First-principles data

According to r2SCAN+rVV10, Ti3Cu3Sb4 in R-3m has a formation energy from the elements of -0.33 eV/atom.

According to r²SCAN, orthorhombic ZnGeN₂ (zinc germanium nitride) in No. 26 has a volumetric mass density of 6.09 g/cm3 and a cohesion energy of 4.04 eV/atom.